First-principles data

Within r²SCAN, Zr5Ni4Al (P4/m) is found to have a centroid of the Zr-projected phonon DOS of 147 1/cm, a centroid of the Ni-projected phonon DOS of 156 1/cm and a centroid of the Al-projected phonon DOS of 260 1/cm.

tetragonal GaInN2 (I-42d) was studied in r²SCAN, where its centroid of the In-projected phonon DOS equals 164 1/cm, its centroid of the Ga-projected phonon DOS equals 232 1/cm and its centroid of the N-projected phonon DOS equals 552 1/cm.

Within r2SCAN+rVV10, monoclinic O6Sn3W (C2/c) is found to have a centroid of the Sn-projected phonon DOS of 121 1/cm, a centroid of the W-projected phonon DOS of 194 1/cm and a centroid of the O-projected phonon DOS of 419 1/cm.

NiGa2Te4 (P1) was studied in r2SCAN+rVV10, where its centroid of the Ni-projected phonon DOS equals 167 1/cm, its centroid of the Ga-projected phonon DOS equals 158 1/cm and its centroid of the Te-projected phonon DOS equals 106 1/cm.

Within r2SCAN+U+rVV10, trigonal CoF2O6S2 (P-3) is found to have a centroid of the Co-projected phonon DOS of 202 1/cm, a centroid of the S-projected phonon DOS of 692 1/cm, a centroid of the O-projected phonon DOS of 530 1/cm and a centroid of the F-projected phonon DOS of 362 1/cm.

YSiTe3 (P-31m) was studied in r2SCAN+rVV10, where its centroid of the Y-projected phonon DOS equals 132 1/cm, its centroid of the Si-projected phonon DOS equals 331 1/cm and its centroid of the Te-projected phonon DOS equals 99 1/cm.

orthorhombic GaNdO3 was studied in r²SCAN, where its centroid of the Nd-projected phonon DOS equals 139 1/cm, its centroid of the Ga-projected phonon DOS equals 241 1/cm and its centroid of the O-projected phonon DOS equals 420 1/cm.

Within r2SCAN+rVV10, cubic AuSbSr2 (Fm-3m) is found to have a centroid of the Sr-projected phonon DOS of 101 1/cm, a centroid of the Au-projected phonon DOS of 36 1/cm and a centroid of the Sb-projected phonon DOS of 94 1/cm.

Within r²SCAN, HfTi2Ni4Sb4 (I-42m) is found to have a centroid of the Hf-projected phonon DOS of 136 1/cm, a centroid of the Ti-projected phonon DOS of 230 1/cm, a centroid of the Ni-projected phonon DOS of 209 1/cm and a centroid of the Sb-projected phonon DOS of 148 1/cm.

monoclinic Hf3O8Sn (P2) was studied in r²SCAN, where its centroid of the Hf-projected phonon DOS equals 160 1/cm, its centroid of the Sn-projected phonon DOS equals 213 1/cm and its centroid of the O-projected phonon DOS equals 455 1/cm.

Within r²SCAN, orthorhombic BiO4Ta is found to have a centroid of the Bi-projected phonon DOS of 109 1/cm, a centroid of the Ta-projected phonon DOS of 178 1/cm and a centroid of the O-projected phonon DOS of 423 1/cm.

Within r²SCAN, BaSrAg2S2F2 (P4mm) is found to have a centroid of the Ag-projected phonon DOS of 71 1/cm, a centroid of the Ba-projected phonon DOS of 104 1/cm, a centroid of the Sr-projected phonon DOS of 123 1/cm, a centroid of the S-projected phonon DOS of 193 1/cm and a centroid of the F-projected phonon DOS of 244 1/cm.

orthorhombic NiO4Pt (Cmmm) was studied in r2SCAN+U, where its centroid of the Ni-projected phonon DOS equals 250 1/cm, its centroid of the Pt-projected phonon DOS equals 205 1/cm and its centroid of the O-projected phonon DOS equals 479 1/cm.

orthorhombic AgB3O5 (Pna2_1) was studied in r²SCAN, where its centroid of the Ag-projected phonon DOS equals 89 1/cm, its centroid of the B-projected phonon DOS equals 865 1/cm and its centroid of the O-projected phonon DOS equals 597 1/cm.

orthorhombic CsCuLa2Se4 (Cmcm) was studied in r2SCAN+rVV10, where its centroid of the Cs-projected phonon DOS equals 67 1/cm, its centroid of the La-projected phonon DOS equals 110 1/cm, its centroid of the Cu-projected phonon DOS equals 105 1/cm and its centroid of the Se-projected phonon DOS equals 130 1/cm.

rhombohedral Ag3CuF8 (R-3m) was studied in r²SCAN, where its centroid of the Ag-projected phonon DOS equals 129 1/cm, its centroid of the Cu-projected phonon DOS equals 272 1/cm and its centroid of the F-projected phonon DOS equals 263 1/cm.

orthorhombic AgCrS4Sn (Imma) was studied in r²SCAN, where its centroid of the Ag-projected phonon DOS equals 85 1/cm, its centroid of the Cr-projected phonon DOS equals 226 1/cm, its centroid of the Sn-projected phonon DOS equals 135 1/cm and its centroid of the S-projected phonon DOS equals 261 1/cm.

kuksite (O14P2Pb3TeZn3) was studied in r²SCAN, where its centroid of the Pb-projected phonon DOS equals 73 1/cm, its centroid of the Zn-projected phonon DOS equals 188 1/cm, its centroid of the P-projected phonon DOS equals 622 1/cm, its centroid of the Te-projected phonon DOS equals 259 1/cm and its centroid of the O-projected phonon DOS equals 463 1/cm.

Within r²SCAN, tetragonal Si3Y (I4/mmm) is found to have a centroid of the Y-projected phonon DOS of 134 1/cm and a centroid of the Si-projected phonon DOS of 248 1/cm.

Within r²SCAN, YCu2InO4 (P-3m1) is found to have a centroid of the Y-projected phonon DOS of 193 1/cm, a centroid of the Cu-projected phonon DOS of 160 1/cm, a centroid of the In-projected phonon DOS of 160 1/cm and a centroid of the O-projected phonon DOS of 442 1/cm.

cubic FeGa12Y4 (Im-3m) was studied in r²SCAN, where its centroid of the Y-projected phonon DOS equals 150 1/cm, its centroid of the Fe-projected phonon DOS equals 194 1/cm and its centroid of the Ga-projected phonon DOS equals 136 1/cm.

monoclinic Cs2IrO12Te3 (C2/m) was studied in r²SCAN, where its centroid of the Cs-projected phonon DOS equals 66 1/cm, its centroid of the Ir-projected phonon DOS equals 192 1/cm, its centroid of the Te-projected phonon DOS equals 250 1/cm and its centroid of the O-projected phonon DOS equals 437 1/cm.

Within r²SCAN, tetragonal AgORb (I4/mmm) is found to have a centroid of the Rb-projected phonon DOS of 84 1/cm, a centroid of the Ag-projected phonon DOS of 115 1/cm and a centroid of the O-projected phonon DOS of 363 1/cm.

Within r2SCAN+rVV10, rhombohedral As2Au3K3 (R-3m) is found to have a centroid of the K-projected phonon DOS of 105 1/cm, a centroid of the Au-projected phonon DOS of 72 1/cm and a centroid of the As-projected phonon DOS of 156 1/cm.

Within r²SCAN, tetragonal BiCu2LaO2S2 (P4mm) is found to have a centroid of the La-projected phonon DOS of 134 1/cm, a centroid of the Bi-projected phonon DOS of 99 1/cm, a centroid of the Cu-projected phonon DOS of 86 1/cm, a centroid of the O-projected phonon DOS of 375 1/cm and a centroid of the S-projected phonon DOS of 218 1/cm.

Within r2SCAN+rVV10, orthorhombic Ga5P3Te3 (Pmm2) is found to have a first moment of the normalized phonon density of states of 191 1/cm, a θ_D (from mean phonon frequency) of 367 K, a width of the largest phonon bandgap of 77 1/cm, a ZPVE of 35.6 meV atom⁻¹ and a c_v at 298 K of 0.305 J/(g K).

Within r²SCAN, hexagonal AgGeSc (P-62m) is found to have a first moment of the normalized phonon density of states of 155 1/cm, a θ_D (from mean phonon frequency) of 297 K, a width of the largest phonon bandgap of 0 1/cm, a ZPVE of 28.8 meV atom⁻¹ and a c_v at 298 K of 0.315 J/(g K).

Within r²SCAN, cubic Gd2Ir2O7 (Fd-3m) is found to have a centroid of the Gd-projected phonon DOS of 126 1/cm, a centroid of the Ir-projected phonon DOS of 191 1/cm and a centroid of the O-projected phonon DOS of 451 1/cm.

Within r²SCAN, orthorhombic LaO7TaY2 (Cmcm) is found to have a centroid of the La-projected phonon DOS of 135 1/cm, a centroid of the Y-projected phonon DOS of 185 1/cm, a centroid of the Ta-projected phonon DOS of 174 1/cm and a centroid of the O-projected phonon DOS of 411 1/cm.

Within r2SCAN+rVV10, Cu2InGaTe4 (I-42m) is found to have a centroid of the Cu-projected phonon DOS of 127 1/cm, a centroid of the In-projected phonon DOS of 116 1/cm, a centroid of the Ga-projected phonon DOS of 160 1/cm and a centroid of the Te-projected phonon DOS of 118 1/cm.

Within r²SCAN, monoclinic Ag3Ir2LiO6 (C2/m) is found to have a centroid of the Li-projected phonon DOS of 287 1/cm, a centroid of the Ag-projected phonon DOS of 115 1/cm, a centroid of the Ir-projected phonon DOS of 183 1/cm and a centroid of the O-projected phonon DOS of 439 1/cm.

Within r2SCAN+U, orthorhombic Na2NiO2 (Cmc2_1) is found to have a centroid of the Na-projected phonon DOS of 215 1/cm, a centroid of the Ni-projected phonon DOS of 279 1/cm and a centroid of the O-projected phonon DOS of 428 1/cm.